Calculated properties

When Al3NiRu2 [P4/mmm, tetragonal] is calculated with optB86b-vdW, the average DOS within approximately ±0.4 eV of the Fermi level is 0.581 states/eV per atom. When AgPt3PdSr [R3m, rhombohedral] is calculated with WC, the average DOS within approximately ±0.4 eV of the Fermi level is 0.590 states/eV per atom. We ran DFT-r2SCAN on Y3AlN [Pm-3m] and found that its average DOS within approximately ±0.4 eV of the Fermi level is 0.382 states/eV per atom, its Hill-averaged shear modulus G_H is 72.15 GPa, its E_VRH is 172.2 GPa, its C11 is 194.2 GPa, its C12 is 43.33 GPa and its C44 is 70.05 GPa. When NbFePb2O6 [Fm-3m, cubic] is calculated with DFT-PBEsol (remark: not the ground state), the average DOS within approximately ±0.4 eV of the Fermi level is 0.190 states/eV per atom and the maximum phonon frequency at Γ (simulation cell) is 764.6 cm⁻¹. We ran SG4 on Pd3NiV8 [C2/m, monoclinic] and found that its average DOS within approximately ±0.4 eV of the Fermi level is 1.042 states/eV per atom and its E_mix (ref. V2Pd and V2Ni, both Fmmm) is 5.303 meV/atom. When IrGe [Pnma, orthorhombic] is calculated with r²SCAN-L, the average DOS within approximately ±0.4 eV of the Fermi level is 0.507 states/eV per atom. When Al3Fe5Mn [Fmm2, orthorhombic] is calculated with PBEsol+SOC (remark: doubtful), the average DOS within approximately ±0.4 eV of the Fermi level is 0.880 states/eV per atom, the highest spin moment of any atom is 1.488 Bohr magnetons and the highest atom-resolved orbital moment m_L in absolute value is 0.022 Bohr magnetons. We ran r²SCAN+rVV10 on C15 NbCr2 [Fd-3m] and found that its average DOS within approximately ±0.4 eV of the Fermi level is 1.018 states/eV per atom. We ran DFT-PBEsol on AlNi4Ge3 [Im-3m, cubic] and found that its average DOS within approximately ±0.4 eV of the Fermi level is 0.419 states/eV per atom, its Hill-averaged shear modulus G_H is 31.89 GPa, its E_VRH is 89.66 GPa, its maximum phonon frequency at Γ (simulation cell) is 290.4 cm⁻¹, its E_mix (ref. NiAl and NiGe, both Pm-3m) is 2.412 meV/atom and its polycrystalline Poisson's ratio ν (Hill average) is 0.406. We ran DFT-PBEsol on Ti3ZrHf2N6 [C2/m, monoclinic] (-1.6% uniaxial strain parallel to [100]) and found that its average DOS within approximately ±0.4 eV of the Fermi level is 0.377 states/eV per atom, its strain energy per atom is 3.307 meV/atom and its uniaxial normal stress (compression negative) is -6.414 GPa. We ran DFT-PBEsol on Zn3Ir6Mo2Cr [Cmmm, orthorhombic] and found that its average DOS within approximately ±0.4 eV of the Fermi level is 0.586 states/eV per atom. When Zn2Pd2Ba [Fmmm, orthorhombic] is calculated with DFT-r2SCAN, the average DOS within approximately ±0.4 eV of the Fermi level is 0.345 states/eV per atom and the maximum phonon frequency at Γ (simulation cell) is 176.8 cm⁻¹. When AuTa [P4/nmm, tetragonal] (2/2 SL) is calculated with WC, the average DOS within approximately ±0.4 eV of the Fermi level is 0.847 states/eV per atom. When ordered TiSi0.5Ge0.5 [Pm, monoclinic] is calculated with DFT-HSE06, the average DOS within approximately ±0.4 eV of the Fermi level is 0.328 states/eV per atom and the maximum phonon frequency at Γ (simulation cell) is 421.7 cm⁻¹. When ordered Ba2Zn0.25Cd0.75 [C2/m, monoclinic] is calculated with DFT-r2SCAN, the average DOS within approximately ±0.4 eV of the Fermi level is 0.956 states/eV per atom, the maximum phonon frequency at Γ (simulation cell) is 89.24 cm⁻¹ and the E_mix (ref. Ba2Zn and Ba2Cd, both I4/mmm) is 2.861 meV/atom. When YCuIn [P-62m] is calculated with optB88-vdW, the average DOS within approximately ±0.4 eV of the Fermi level is 0.538 states/eV per atom. When Sc3Ti3Ru2Al4 [I4/mmm] (+6.75% shear strain between [100] and [001]) is calculated with HISS, the average DOS within approximately ±0.4 eV of the Fermi level is 0.455 states/eV per atom, the strain energy per atom is 24.48 meV/atom and the shear stress component is 7.158 GPa. We ran optB88-vdW on ZrCoZnIn [F-43m] and found that its average DOS within approximately ±0.4 eV of the Fermi level is 0.567 states/eV per atom. When TiTe2S [P21/m, monoclinic] is calculated with r²SCAN+D3(BJ), the average DOS within approximately ±0.4 eV of the Fermi level is 0.252 states/eV per atom, the maximum phonon frequency at Γ (simulation cell) is 345.4 cm⁻¹ and the E_mix (ref. TiS3 and TiTe3, both P21/m) is 12.57 meV/atom. We ran DFT-PBEsol on MnReRh4Al6 [I4/mmm] and found that its average DOS within approximately ±0.4 eV of the Fermi level is 0.387 states/eV per atom, its spin polarization near the Fermi level is -32.16 %, its Hill-averaged shear modulus G_H is 106.3 GPa, its E_VRH is 270.9 GPa, its maximum phonon frequency at Γ (simulation cell) is 404.4 cm⁻¹ and its highest spin moment of any atom is 2.646 Bohr magnetons. When Ti3TaHf2N6 [R32, rhombohedral] is calculated with WC, the average DOS within approximately ±0.4 eV of the Fermi level is 0.364 states/eV per atom. We ran DFT-PBEsol on WAl [P4/nmm] and found that its average DOS within approximately ±0.4 eV of the Fermi level is 0.509 states/eV per atom, its directionally averaged bare plasma frequency is 4.521 eV, its intraband plasma energy for polarisation parallel to the basal plane is 5.038 eV, its intraband plasma energy for polarisation parallel to the c axis is 3.248 eV, its (ρλ)_avg over directions is 13.52 10⁻¹⁶ Ω m² and its ρλ perpendicular to the c-axis is 10.94 10⁻¹⁶ Ω m². When Al4Co6NbTa [I4/mmm, tetragonal] ((001) plane strained biaxially by -2.25%) is calculated with WC, the average DOS within approximately ±0.4 eV of the Fermi level is 0.538 states/eV per atom. When Cu8Ru3Ni [P-3m1, trigonal] is calculated with BEEF-vdW, the average DOS within approximately ±0.4 eV of the Fermi level is 0.798 states/eV per atom.